rhombohedral indium gallium magnesium oxide (InGaMgO$_4$) (space group R3m), +0.8% biaxial strain in the (0001) plane / DFT-PBEsol (remark: doubtful) / direction-averaged hole mass m$_h$ (harmonic mean) 2.932 m_e
tetragonal nickel thallium arsenide (Ni$_5$TlAs) (space group P4/mmm) / PET-OMat-S (machine-learned potential) / bulk elastic modulus 149 GPa
rhombohedral Sr-Ca-Ir-Rh compound SrCaIr$_3$Rh (space group R-3m) / BLYP (remark: doubtful: it includes the strain energy of another functional's geometry) / heat of formation -0.51 eV atom⁻¹
hexagonal chromium gallium carbide (Cr$_3$GaC$_2$) (space group P6$_3$/mmc), -0.5% uniaxial strain along [11-20] / hybrid DFT (HSE06) / calculated VBM–CBM gap 0.00 eV
tetragonal calcium lanthanum ruthenium germanide (CaLaRu$_4$Ge$_4$) (space group P4/mmm), on the lattice of CaLaCo4Ge4 / DFT (r2SCAN) / DOS near E$_F$ (about ±0.2 eV) 0.639 states/eV per atom
CdCoF5 (space group Immm), +3.6% shear strain between [010] and [001] / v2-sregTM / magnetization M 0.57 μB per atom
hexagonal Nb$_3$MnSi$_2$Sn$_2$ (space group P-6m2) / DFT (r2SCAN) / theoretical density 7.042 g/cc / average nearest-neighbor distance 2.547 Å / cell parameter a 3.706 Å / lattice parameter c 24.88 Å / mean distance d$_{avg}$ of the 3 nearest atoms from the Mn site 2.356 Å
orthorhombic V-Pt compound V$_2$Pt$_3$ (space group Immm), +3% biaxial strain in the (100) plane / DFT (r2SCAN) / average volume per atom 15.0 Å³/atom
tetragonal copper cadmium aluminum telluride (CuCd$_2$AlTe$_4$) (space group I-42m) / DFT (LDA) / direction-averaged hole mass m$_h$ (harmonic mean) 0.161 m_e
trigonal Mg$_4$SnSiO$_8$ (space group P3m1), +2% uniaxial strain along [1-100] / hybrid DFT (HSE06) / calculated minimum direct band gap 4.767 eV
cubic WSe$_2$ (tungsten diselenide) (space group Pa-3), at 8 GPa / GFN1-xTB (tight binding) / DOS near E$_F$ (about ±0.4 eV) 1.256 states/eV per atom / relative enthalpy ΔH vs. the P-6m2 polymorph 355.6 meV atom⁻¹
tetragonal lithium calcium zirconium arsenide (Li$_2$CaZrAs$_4$) (space group P4mm), -0.75% biaxial strain in the (110) plane / DFT (r2SCAN) / strain perpendicular to the (110) plane 0.484 %
tetragonal Fe-Co-Pd-Ni compound Fe$_4$CoPd$_2$Ni (space group I4/mmm), +1.2% biaxial strain in the (001) plane / DFT-PBEsol / cell parameter a 5.211 Å / lattice parameter c 7.161 Å / theoretical density 9.460 g/cc / average nearest-neighbor distance 2.569 Å / shortest Pd–X distance (X in the first shell) 2.569 Å / distance from Pd to its farthest first-shell neighbor 2.605 Å
orthorhombic Hf-Fe-Ir compound Hf$_2$FeIr$_3$ (space group Cmmm), -0.75% uniaxial strain along [001] / PBEsol+DMFT / long-time d-shell moment in the paramagnet (maximum over sites) 1.931 Bohr magnetons / largest unscreened (instantaneous) d-shell local moment 2.375 Bohr magnetons
tetragonal Gd-Co-Al compound GdCoAl$_5$ (space group P4/mmm) / hybrid DFT (HSE06) / calculated VBM–CBM gap 0.00 eV
NaCrHfTe4 (space group Cm), spins alternating (001) planes / hybrid DFT (HSE06) / largest on-site spin moment 3.452 Bohr magnetons
orthorhombic Co$_2$B (dicobalt boride) (space group Fddd) / DFT (r2SCAN) / theoretical density 8.284 g/cc / average nearest-neighbor distance 2.103 Å / cell parameter a 4.073 Å / lattice constant b 7.212 Å / lattice parameter c 14.05 Å / minimum distance from Co to any other atom 2.117 Å [expt.: Co2B (I4/mcm): density = 8100 kg/m³]
HgAg4 (space group Immm) / hybrid DFT (HSE06) / heat of formation -0.01 eV atom⁻¹
Ti5NbRu6 (space group Immm) / DFT (r2SCAN) / heat of formation -0.76 eV atom⁻¹
orthorhombic La-Ag-Au compound La$_2$Ag$_3$Au (space group Pmm2) / BEEF-vdW / heat of formation -0.44 eV atom⁻¹
orthorhombic V-Fe-Co-Ni compound VFeCoNi (space group Pmmm), on the lattice of VFeCoAg / MVS (remark: doubtful) / magnetization M 0.47 μB per atom
monoclinic CdSnAsP (space group C2), C2 order with 67% unlike pairs / PET-OMat-S (machine-learned potential) / average volume per atom 27.8 Å³/atom
tetragonal Zr-Ni-Al compound ZrNi$_2$Al$_5$ (space group I4/mmm) / WC (remark: doubtful: it includes the strain energy of another functional's geometry) / heat of formation -0.61 eV atom⁻¹
rhombohedral aluminum niobium carbide (Al$_4$Nb$_3$C$_6$) (space group R-3m) / SevenNet-l3i5 (machine-learned potential) (remark: without LO-TO splitting) / maximum zone-center phonon frequency (no LO-TO splitting) 829 cm-1
CoPt5 (space group C2/m) / EAM (force field) / frequency of the lowest Γ-point optical mode (negative values denote imaginary frequencies) 74.31 cm-1
Fe2WCSn (space group P4/mmm), -1% biaxial strain in the (001) plane / DFT-PBEsol / magnetization M 0.67 μB per atom
trigonal mercury magnesium sulfide (HgMg$_2$S$_3$) (space group P3m1) / PET-OMat-S (machine-learned potential) / bulk elastic modulus 53 GPa
triclinic C$_6$H$_{22}$Br$_4$N$_2$Sn (space group P-1), at 1 GPa / HSE06+D3(BJ) / average volume per atom 10.6 Å³/atom
orthorhombic Mn-V-Co-Ni compound MnVCo$_3$Ni$_3$ (space group Amm2) / DFT (r2SCAN) (remark: doubtful: it includes the strain energy of another functional's geometry) / heat of formation -0.09 eV atom⁻¹
rhombohedral yttrium phosphide (Y$_5$P) (space group R-3m) / r2SCAN+D3(BJ)-ATM / calculated VBM–CBM gap 0.00 eV
orthorhombic strontium calcium selenide (Sr$_2$CaSe$_3$) (space group Cmcm), +3.38% shear strain between [001] and [010] / DFT-PBEsol / direction-averaged hole mass m$_h$ (harmonic mean) 0.333 m_e / strain energy E$_s$ 2.474 meV atom⁻¹ / shearing stress 0.818 GPa
orthorhombic cesium rubidium manganese antimonide (CsRb$_3$Mn$_2$Sb$_4$) (space group Amm2) / PBEsol+DMFT / long-time d-shell moment in the paramagnet (maximum over sites) 3.766 Bohr magnetons / largest unscreened (instantaneous) d-shell local moment 3.862 Bohr magnetons